{"formula": "HfO6Sr2Ti", "sg": "Amm2", "xc": "rVV10", "formation energy [eV per atom]": -3.4}
{"formula": "orthorhombic BaCl2", "sg": "Pnma", "xc": "PBE+D3(BJ)", "calculated band gap [eV]": 5.1}
{"formula": "27R-CSi", "xc": "PBE", "mean electron effective mass [electron masses]": 0.39, "observed": "CSi (α, wurtzite, P63mc): electron mass 0.6 m_e"}
{"formula": "ordered Zr0.5Ti0.5S2", "sg": "P-3m1", "case": "[0001], [1-100] shear strain component = +1.8%", "xc": "MACE-MPA-0+D3(BJ) (machine-learned potential)", "lowest optical phonon at the zone centre (negative if imaginary) [cm⁻¹]": 27.39}